DFT results

## elemental tantalum (Im-3m, no. 229), C bound to a monovacancy, C coordinated by 6 Ta
r2SCAN results
minimum C-Ta distance: 2.08 Å
distance from C to the nearest occupied ideal Ta lattice site: 1.56 Å
C displacement from the center of the nearest Ta vacancy: 4.0 Å

## (101)-oriented alpha-cristobalite SiO2 with 4.9 Q3 Si-OH surface sites per nm², band of the Si-O stretch of OH bonded to Ga and Si (mixed with the motion of the slab's own bonds; one mode per cell) at the reacting site after the step O-H* + GaMe3 → O-GaMe2* + CH4, simulation cell of 1.6 nm²
rev-vdW-DF2 results
remark: the product may have lower forms
mean bond distance of the stretching bonds: 1.674 Å

## gaseous Ta(OEt)5, name: pentaethoxotantalum
ωB97M-V without VV10//ωB97X-D3(BJ) results
remark: not checked against measurements
mean electronic polarisability at zero frequency: 28.7 Å³

## aqueous [PtCl2(OH)(H2O)]⁻, square planar, singlet
ωB97M-V/SMD//B3LYP-D4 with no outer waters results
Wiberg index for the platinum–chlorine bond: 0.45
WBO(Pt–OH): 0.56
Wiberg bond index (WBI) of the Pt–water bond: 0.27

## Ir adatom on free-standing 1H-MoS2 monolayer with a θ = 21.8° 5-7 tilt GB featuring S-S bonds
RPBE on r2SCAN+rVV10 geometries results
remark: the same calculation in r2SCAN+rVV10 missed its lab check; the path didn't fully converge
ΔETS for atom permeation, referenced to the gas-phase atom: -4.59 eV
relative energy of the pass-through transition state (zero: adatom on pristine sheet): -2.14 eV

## reaction Al(dmap)I2* → Al(dmap)I* + I* on Al/Ni-terminated NiAl(110), dmap: 1-dimethylamino-2-propoxide
r2SCAN+rVV10//rev-vdW-DF2 results
remark: this method puts whole depositions too far uphill; a bond is so stretched that an adsorbate may be little more than its pieces
reaction energy E_rxn, non-interacting separate adsorbates: -0.68 eV

## amorphous HfO2 on amorphous In3GaZn2O8, Hf atom (bonded to 6 O at 1.98 to 2.22 Å; 5.5 Å into the amorphous HfO2 from the interface) in a stack
HSE06 results
remark: one small model of the interface
ground-state intrinsic atomic orbital charge q_IAO of Hf: 1.54 e

## zincite (zinc monoxide), pair made of a tin substitutional on zinc and the zinc vacancy, charge +2, spin 1, about Cs symmetry, nucleus: Zn with 4 O at 1.97 to 1.98 Å, 3.55 Å from the atom with the most spin, mean of 2 alike
DD-PBE0 on HSE06 geometries results
⁶⁷Zn electric quadrupole coupling e²qQ/h: -1.76 MHz
Voronoi spin population of the atom: -0.001 electrons